Calculated properties

At the rev-vdW-DF2 on r2SCAN+rVV10 geometries level, one NH3 molecule in Si<sub>30</sub>B<sub>8</sub>O<sub>72</sub> model of borosilicate glass with four B for every 15 Si (at one cell's bottleneck, in a ring of 7 Si and 7 O atoms, centred 1.85 Å from the nearest atom of the undisturbed glass, closest contact H to O 2.01 Å) (remark: not checked against measurements; the glass is a bond-switching model; a lower path may be missing) shows a barrier to permeation (highest point of the easiest path through the glass, relative to the free gas) of 0.64 eV and a barrier to diffusion (highest point of the easiest path through the glass, relative to the lowest site) of 1.64 eV.

According to rev-vdW-DF2 on r2SCAN+rVV10 geometries, one Ne atom in amorphous HfAl2O5 (at one cell's bottleneck, in a ring of 2 Al, 2 Hf and 4 O atoms, centred 1.65 Å from the nearest atom of the undisturbed glass, closest contact Ne to Al 2.11 Å) (remark: not checked against measurements; a learned potential made the glass; bonds of the glass change) has a barrier to permeation (highest point of the easiest path through the glass, relative to the free gas) of 2.95 eV and a barrier to diffusion (highest point of the easiest path through the glass, relative to the lowest site) of 2.24 eV.